DFT results

ZrAgGe2 (space group No. 129) by MACE-MPA-0 (machine-learned potential) -> bulk modulus 125 GPa
SrMo2SiGeC (space group P4mm) by HSE06 -> density of states within about 0.4 eV of the Fermi level 0.281 states/eV per atom, highest zone-centre vibration of the computed cell 726.6 cm⁻¹, energy of mixing from SrMo2Si2C and SrMo2Ge2C in the P4/mmm structure -3.669 meV/atom
Cd2Fe3Si (space group No. 166) by r²SCAN -> density 7.908 g/cm³, mean distance to the nearest neighbour 2.549 Å, lattice constant a 5.181 Å, lattice constant c 11.39 Å, mean distance from the Fe site to its 12 nearest neighbours 2.719 Å
In4LaCd (space group P4/mmm) by PBEsol -> density of states within about 0.2 eV of the Fermi level 0.558 states/eV per atom
LaZr2Ir2 (space group No. 139), at 2 GPa by r²SCAN -> volume 22.5 Å³/atom
InRhPdZn (space group F-43m) by optB88-vdW -> volume 15.8 Å³/atom
InGaAl2O6 (space group No. 148), +0.5% uniaxial strain along [0001] by PET-OMAD-S (machine-learned potential) -> energy relative to the unstrained cell 0.210 meV/atom, uniaxial stress, positive in tension 1.233 GPa
ScBr2I (space group No. 12) by vdW-DF2 (remark: doubtful) -> electron effective mass 1.59 m_e
In3BAsSb3 (space group R3m) by PET-OMat-S (machine-learned potential) -> formation energy 0.17 eV/atom
IrPdO2 (space group No. 166) by r²SCAN (remark: doubtful: two programs disagree under PBEsol) -> mean distance from the Ir site to its 6 nearest neighbours 2.042 Å
CoAl2 (space group No. 63) by HSE06 -> formation energy -0.21 eV/atom
Sn2SiS2Se4 (space group No. 156), at 1 GPa by r2SCAN+D3(BJ) (remark: without LO-TO splitting) -> highest zone-center phonon 457 cm-1
NiSbSe (space group No. 31), on the lattice of CuSbSe by r²SCAN -> density of states within about 0.2 eV of the Fermi level 0.626 states/eV per atom, Drude plasma energy (mean over directions) 3.900 eV, resistivity times mean free path, ρλ (mean over directions) 14.55 10⁻¹⁶ Ω m²
Rb2GeCl2Br4 (space group No. 12) by PBEsol (remark: doubtful) -> hole mass (harmonic mean over directions) 0.990 m_e
Tl2AsBi (space group No. 122) by r²SCAN -> density of states within about 0.2 eV of the Fermi level 0.129 states/eV per atom
Ta2Zr2CN (space group No. 156) by r2SCAN+SOC -> formation energy -0.93 eV/atom
In2AlGaSe4 (space group No. 5) by vdW-DF3-opt1 -> theoretical band gap 0.00 eV
AgSb3 (space group P4/mmm) by PBEsol -> resistivity times mean free path, ρλ (in the basal plane) 7.556 10⁻¹⁶ Ω m², resistivity times mean free path, ρλ (along c) 14.32 10⁻¹⁶ Ω m²
LiLaSe2 (space group R-3m) by PBEsol+D3 -> theoretical band gap 1.46 eV
ordered Si0.25Ge0.75 (space group No. 160), -3% biaxial strain in the (0001) plane by r2SCAN50 -> theoretical smallest direct gap 3.917 eV, energy relative to the unstrained cell 29.45 meV/atom, mean in-plane stress, positive in tension -7.695 GPa
Cd3ZnS3Te (space group Pm), +1% biaxial strain in the (010) plane, other dimensions held by PBEsol+SOC -> theoretical band gap 0.45 eV
CsCa4As3 (space group No. 123) by HSE06 -> theoretical band gap 1.16 eV
GaSbSeTe2 (space group No. 12) by rVV10 -> density of states within about 0.2 eV of the Fermi level 0.114 states/eV per atom
Zn8S6TeSe (space group No. 6) by PBEsol -> volume 20.6 Å³/atom
WNbCSn (space group No. 164) by PBEsol -> density of states within about 0.2 eV of the Fermi level 0.546 states/eV per atom, shear modulus (Hill average) 75.13 GPa, Young's modulus (Hill average) 199.7 GPa, elastic constant C11 281.5 GPa, elastic constant C12 140.8 GPa, elastic constant C13 151.6 GPa
Fr2Na3Cl5 (space group C2/m) by r²SCAN -> mean distance from Cl to its 2 nearest neighbours 2.779 Å
Ag2CuGeS4 (space group No. 82) by TM -> density of states within about 0.2 eV of the Fermi level 0.744 states/eV per atom
Fr2Au6Se3S (space group No. 8) by PBEsol -> longitudinal speed of sound in a polycrystal 1.487 km/s, transverse speed of sound in a polycrystal 0.787 km/s, elastic Debye temperature 84.18 K
K2NaInF6 (space group No. 87) by revPBE0 -> lowest optical phonon at the zone centre (negative if imaginary) -33.79 cm⁻¹
RbLiSnCl6 (space group No. 149) by PBEsol -> formation energy -1.47 eV/atom
Cu6AuAl (space group No. 187) by HSE06 (remark: doubtful: it includes the strain energy of another functional's geometry) -> formation energy -0.11 eV/atom
Na2LaBiS4 (space group P2/m) by PBEsol -> lowest optical phonon at the zone centre (negative if imaginary) 54.18 cm⁻¹, mean electronic relative permittivity 6.680, long-wavelength refractive index (mean over directions) 2.584